When the (11-20) surface of GeSi2 [P3m1] (7.9 Å film, hydrogen-capped) is calculated with r²SCAN (remark: doubtful: it includes the strain energy of another functional's geometry), the surface formation energy with respect to the bulk and H2 molecules is 0.192 J/m^2.

We ran PBE on a neutral Mg vacancy in antifluorite Mg2Sn [Fm-3m] (24-atom cell) and found that its average nearest-neighbor outward relaxation at the defect site is -0.028 Å and its displacement d_max of the most displaced host atom is 0.059 Å.

We ran r²SCAN on the point defect H_{i}× in Ti5SiN8 [I-4] (calculated in a cell of 28 atoms) and found that its displacement d_max of the most displaced host atom is 0.121 Å.

When the (11-20) surface of CsLuS2 [R-3m] (8.1 Å film) is calculated with PBEsol (remark: doubtful: it includes the strain energy of another functional's geometry), the surface energy σ is 0.58 J/m^2.

When Y2TaNbO8 (yttrium tantalum niobium oxide) [C2] is calculated with PBE, the reciprocal of the direction-averaged inverse hole effective mass is 1.814 m0, the G_Hill is 63.33 GPa, the VRH-averaged elastic modulus E is 165.4 GPa, the highest phonon frequency at q = 0 for the cell used in the calculation is 790.7 1/cm, the enthalpy of mixing ΔH_mix from the C2/c end members YNbO4 and YTaO4 is 0.458 meV/atom and the ν_H is 0.306.

We ran PET-OMAD-S (machine-learned potential) on intermetallic SrLi3 [Fm-3m] and found that its Debye temperature from elastic constants is 94.74 K.

We ran LDA on Cd substituting for In in InGaPAs [I212121] (25% Cd) and found that its computed max. energy gap near E_F is 0.253 eV and its computed occupied-unoccupied gap is 0.000 eV.

When the point defect V_{B}× (site 1 of 6) in NbReB4 (niobium rhenium boride) [P-6m2] (48-atom supercell, referenced to the pure elements) is calculated with MACE-MPA-0 (machine-learned potential), the formation energy is 2.14 eV.

When a (0001)-oriented alpha-quartz SiO2 surface (thickness t = 5.5 Å) is calculated with HSE06@PBE, the computed electronic band gap is 5.42 eV. When bulk SiO2 (quartz, P3121) is measured, the band gap is 9.0 eV (approximate).

When a (11-20)-oriented HfSiC2 surface [R3m] (thickness t = 6.6 Å) is calculated with PBEsol, the surface energy σ is 1.71 J/m^2.

We ran PBE on the (010) surface of YTaO4 [P21/c] (7.4 Å film) and found that its ionization potential (IP) is 7.35 eV.

We ran r2SCAN+D3(BJ) on a neutral H vacancy (site 2 of 2) in LiH2N [C2] (32-atom cell, from the pure elements) (remark: doubtful: it includes the strain energy of another functional's geometry) and found that its formation energy is 2.33 eV.